Simulation summary

r2SCAN on HSE06 geometries gives a Ru interstitial defect in Si (charge -1, spin 1/2, about D2d symmetry, nucleus: Si with 4 Si at 2.31 to 2.38 Å and 1 Ru at 2.44 Å, 2.44 Å from the atom with the most spin, mean of 4 alike) (remark: the isotropic part lacks core polarization) a ²⁹Si isotropic hyperfine coupling constant of -18.6 MHz and a b(²⁹Si) (A∥ = a + 2b) of -9.01 MHz.
DD-PBE0 on HSE06 geometries predicts that a Si vacancy in α-quartz SiO2 (space group P3_221) (charge -1, spin 1/2, about C1 symmetry, nucleus: Si with 4 O at 1.61 to 1.64 Å, 1.64 Å from the atom with the most spin) (remark: this charge is never the stable one; the isotropic part lacks core polarization) has a ²⁹Si isotropic hyperfine coupling constant of 42.6 MHz and a b(²⁹Si) (A∥ = a + 2b) of -1.13 MHz.
HSE06 gives a Ti interstitial defect in 4H-SiC (4H polytype, charge +1, spin 3/2, about C3v symmetry, nucleus: Si with 4 C at 1.79 to 1.98 Å and 1 Ti at 2.22 Å, 2.22 Å from the atom with the most spin, mean of 3 alike) (remark: the isotropic part lacks core polarization) a ²⁹Si isotropic hyperfine coupling constant of -2.45 MHz and a b(²⁹Si) (A∥ = a + 2b) of -2.36 MHz.
PBEsol on HSE06 geometries gives As on N's site in β-Si3N4 (space group P63/m) (charge -1, spin 1/2, on the N site with 3 Si at a mean 1.74 Å, about C1 symmetry, nucleus: Si with 4 N at 1.73 to 1.76 Å, 3.17 Å from the atom with the most spin) (remark: this charge is never the stable one; the isotropic part lacks core polarization) a ²⁹Si isotropic hyperfine coupling constant of -100 MHz and a b(²⁹Si) (A∥ = a + 2b) of -3.57 MHz.